DFT results

Within LDA, Na3Pd (space group No. 139) is found to have a density of states within about 0.2 eV of the Fermi level of 0.358 states/eV per atom and a mean Fermi velocity of 6.506 10⁵ m/s.